* La2GeP (space group Cmcm): Boltzmann equation in r2SCAN (remark: without scattering by electrons; metallic, and in good metals electrons carry most of the heat; the lattice part leaves out scattering by electrons, so may be too high) ratio of the best direction's lattice thermal conductivity to the worst's at 300 K by the Boltzmann equation in r2SCAN 2.85, lattice thermal conductivity in its worst direction at 300 K by the Boltzmann equation in r2SCAN 2.37 W/(m K), mean lattice thermal conductivity in r2SCAN at 300 K 4.69 W/(m K)